## S1 Ti2 [P6₃/mmc]
r²SCAN results
density of states within about 0.2 eV of the Fermi level: 0.657 states/eV per atom

## Mg2ZrS2O2 [Cm]
r²SCAN results
hole mass (harmonic mean over directions): 0.711 m_e
highest zone-centre vibration of the computed cell: 592.8 cm⁻¹
energy of mixing from Mg2ZrO4 and Mg2ZrS4 in the C2/m structure: 86.91 meV/atom